## NiCN<sub>2</sub> [R-3m]
HSE06 results
electron effective mass m*: 0.95 m₀

## Na<sub>3</sub>Ag<sub>2</sub>AuC<sub>6</sub> [C2/m]
optB86b-vdW results
mixing enthalpy with respect to P4/mmm NaAgC<sub>2</sub> and P4/mmm NaAuC<sub>2</sub>: -1.945 meV per atom